Simulation summary

Q: What does r2SCAN give for cubic ZrFe$_{4}$Sb (F-43m)?
A: The shear modulus is 73.3 GPa, the Young's modulus is 190 GPa, the Poisson ratio is 0.29, the density is 8.18 g/cm³, the hydrostatic bulk modulus is 152 GPa and the universal anisotropy index is 0.21.

Task: estimate the r2SCAN result for Na2Ag2ThSe4 (C2/m).
Answer: r2SCAN gap without the coupling 1.50 eV

Q: What does r2SCAN give for orthorhombic La$_{2}$Pt$_{2}$In (Cmmm)?
A: The mean Bader basin volume (La) is 22.2 Å³, the mean Bader basin volume (Pt) is 25.7 Å³ and the mean Bader basin volume (In) is 32.0 Å³.

Task: estimate the r2SCAN result for hexagonal Hf$_{6}$ZnSb$_{2}$ (P-62m).
Answer: mean interband ε2 from 800 to 2500 nm 27

Q: What does r2SCAN shifted to the HSE06 gap+SOC give for CsK2NpO5 (Immm)?
A: The onset of direct absorption at 1 per μm is 2.86 eV, the theoretical onset above band gap is 0.15 eV, the onset of direct absorption at 10 per μm is 4.08 eV, the direct absorption at 589 nm is 0.00 per μm and the efficiency of an ideal solar cell 0.5 μm thick by direct absorption is 5.5 %.

Task: estimate the r2SCAN result for orthorhombic TiNb$_{3}$Ga$_{4}$ (Pmn2$_{1}$).
Answer: reflectance (450 nm) 51 %, reflectance (550 nm) 54 %, reflectance (633 nm) 56 % and reflectance (650 nm) 56 %

Task: estimate the r2SCAN+rVV10 result for C36H30As2N2O4Pd (P-1).
Answer: mean Bader basin volume (N) 7.2 Å³, mean Bader basin volume (H) 6.5 Å³, mean Bader basin volume (Pd) 23.0 Å³, mean Bader basin volume (C) 11.6 Å³, mean Bader basin volume (As) 15.7 Å³ and mean Bader basin volume (O) 17.6 Å³

Q: What does r2SCAN+rVV10 give for orthorhombic KSr$_{2}$NpCl$_{8}$ (Pmmm)?
A: The nearest neighbours (Np–Cl) is 2.82 Å, the nearest neighbours (Sr–Cl) is 2.88 Å and the nearest neighbours (K–Cl) is 3.07 Å.